Computed values

[HSE06] C13H12O3 (P2_1, No. 4): theoretical band gap = 3.76 eV